Simulation summary

the reaction RhF* → Rh* + F* on Rh(111) precovered with 4.0 I per nm², 1.01 nm² cell
functional: rev-vdW-DF2
remark: the saddle has no imaginary mode on a rigid slab
transition-state Rh–F bond length for the bond being broken: 2.65 Å
net QTAIM charge on the adsorbate in the transition state: -0.54 e
ZPVE correction to the forward barrier height: -0.01 eV

elementary step RhF* + H* ⟶ Rh* + HF* on Al/Rh-terminated RhAl(110)
functional: rev-vdW-DF2
remark: the saddle is only one stage's, and another may be higher; DFT didn't follow the whole path
transition-state Rh–F bond length for the bond being broken: 2.06 Å
forming F-H bond distance at the TS: 1.44 Å
magnitude of the imaginary vibrational wavenumber at the saddle point, slab kept rigid: 588 1/cm
net QTAIM charge on the adsorbate in the transition state: -1.10 e
ZPVE correction to the forward barrier height: -0.05 eV

the reaction RhF3* → RhF2* + F* on Si-terminated MnP-type RhSi(011) (axes b < a < c)
functional: rev-vdW-DF2
remark: a reactant or product has no intact minimum; further bonds break past the saddle
transition-state Rh–F bond length for the bond being broken: 2.26 Å
magnitude of the imaginary vibrational wavenumber at the saddle point, slab kept rigid: 162 1/cm
net QTAIM charge on the adsorbate in the transition state: -1.68 e
ZPVE correction to the forward barrier height: -0.02 eV